Computed values

compound & space group & case & functional & magnetic moment of Cr (at the transition state) [μB] \\
\hline
ZrC & Fm-3m & chromium diffusion by exchange with a vacancy, occupying the Zr lattice site, associated with a missing Zr atom & RPBE on r2SCAN geometries & 1.33 \\